DFT results

| crystal | symmetry | system | functional | remark | result |
|---|---|---|---|---|---|
| CoGeO3 | C2/c | (001) surface, 9.9 Å film | r²SCAN+rVV10 | - | total magnetic moment per atom 0.60 μB per atom |
| HfSc2Ba3O9 | P-3m1, no. 164 | neutral missing Ba atom (site 1 of 2), 30-atom cell, μ_i = μ_i(pure element) | PET-OMat-S (machine-learned potential) | - | energy of formation 8.49 eV |
| In2Li2SiS6 | Cc, no. 9 | neutral Li-on-Si antisite defect, 44-atom cell, μ_i = μ_i(pure element) | r2SCAN | - | energy of formation 2.88 eV |
| Ge2Sb4STe7 | Pm, no. 6 | 2D form, 1 ML | r²SCAN+rVV10 | - | cleavage energy E_cl 0.35 J/m^2 |
| YMoN3 | Ama2 | (100) surface, 11.2 Å film | HSE06 | - | surface energy per unit area 1.30 J/m^2 |
| Co3YO6 | C2/m, no. 12 | Mn substituting for Co (site 1 of 2), on 1 of 9 sublattice sites | HSE06 | - | computed energy separation between the highest filled and lowest empty states 2.548 eV; M_tot per cell 4 μB; maximum spin magnetic moment on a single atom 3.731 μB |
| ZnCa(101) surface | Pm-3m, no. 221 | 10.2 Å thick layer | HSE06 | - | work function Φ 3.10 eV |
| La3Ag2Zn | - | (110) film, about 11 Å thick ({110} on the underlying cubic axes) | PBEsol | - | work function Φ 2.88 eV |
| SnCdNa2O4 | P2/m, no. 10 | neutral Na-on-Sn antisite defect, 32-atom cell, μ_i = μ_i(pure element) | N12 | doubtful: it includes the strain energy of another functional's geometry | energy of formation 5.25 eV |
| SnAg6Sr2(11-20) surface | P-3m1, no. 164 | 11.9 Å thick layer | PBEsol | - | work function Φ 3.78 eV |
| C14 TiCr2 | P63/mmc | (10-10) surface, 12.5 Å film | HSE06 | doubtful: it includes the strain energy of another functional's geometry | surface energy per unit area 3.16 J/m^2 |
| SnZnFeO4 | Imma, no. 74 | neutral H at an interstitial site, 28-atom cell, μ_i = μ_i(pure element) | HSE06 | doubtful: it includes the strain energy of another functional's geometry | energy of formation 2.02 eV |